r²SCAN run on TaRhPt (Pnma) finished: V/N = 15.5 Å³ per atom
GGA-PBE run on GaPO4 (Pc) finished: formation energy = -2.10 eV atom⁻¹; vs observed: GaPO4 (trigonal, P3121): formation enthalpy -1413 kJ/mol, or -2.441 eV/atom
r²SCAN run on VCrBC (Cmcm) finished: formation energy = -0.53 eV atom⁻¹
r²SCAN run on Pd2Sn (I4/mmm), non-spin-polarized finished: calculated density = 10.91 g/cm³, cohesive energy (E_coh) = 4.24 eV atom⁻¹, N(EF) = 0.479 per eV per atom; vs observed: Pd2Sn (paolovite, Pnma): density 11.08 g/cm³ (calculated from cell, X-ray)
GGA-PBE run on HoCdIO6 (P-31c) finished: formation energy = -1.38 eV atom⁻¹
r²SCAN run on BaSrFeNbO6 (F-43m) finished: V/N = 13.0 Å³ per atom
the RPA on formation and cohesion (on PBEsol's orbitals) run on ScZnAl (P63mc) finished: formation energy in the random phase approximation = -0.45 eV atom⁻¹, atomisation energy per atom within the random phase approximation (RPA) = 3.09 eV atom⁻¹
r2SCAN+D4 run on (SOCl2)2(Cl2) (C2/m) finished: calculated density = 1.91 g/cm³